Calculated properties

Within r2SCAN+rVV10, the etch step (*Ge)SiF3 + HF(g) → *GeH + SiF4(g) (HF breaking the last Si-Ge back bond) on Ge(111) surface with each topmost Ge atom bonded to one H atom (supercell cross-section 1.25 nm²) is found to have a dipole change Δμ per cell along the outward surface normal (TS minus starting surface) of -0.12 e Å, a net charge on the reacting Ge atom at the transition state from Hirshfeld population analysis of 0.01 e, a net charge on the reacting Si atom at the transition state from Hirshfeld population analysis of 0.52 e, a net charge on the reacting F atom at the transition state from Hirshfeld population analysis of -0.13 e, a net charge on the reacting H atom at the transition state from Hirshfeld population analysis of 0.05 e and a dipole moment change Δμz per cell (z pointing out of the surface, after minus before the step, any volatile product removed) of 0.27 e Å.
The reaction SiH4(g) → SiH3* + H* (dissociative adsorption) at the two atoms of one dimer (bare As and bare As) on clean AlAs(001)-c(4×4)β (the dimer is the middle one of its block, 1.28 nm² cell) was studied in r2SCAN+rVV10 (remark: other bonds change too), where its Δμ⊥ of the cell (outward), products adsorbed relative to the surface before the step equals 0.37 e Å.